According to HSE06 ΔSCF on r2SCAN+rVV10 geometries, a surface Al atom (bonded to 4 O; 3.0 Å below the adsorbate-free surface's top heavy atom) beside reacted Hf(NEtMe)4 (turned into C12H33HfN4 (with H from the slab, on O)) on amorphous Al2O3 with a surface OH density of 7.2 nm⁻² (surface coverage 0.45 nm⁻²) (remark: its lab check passed, but had no case like this; one small patch, and a learned potential made the glass; the surface is metastable, as it has a lower form; its calibration, in a metal, may not carry over; other products may be lower) has an Al 2p3/2 binding energy (referenced to the vacuum level of the adsorbate-free surface, calibrated to one measured line) of 79.27 eV.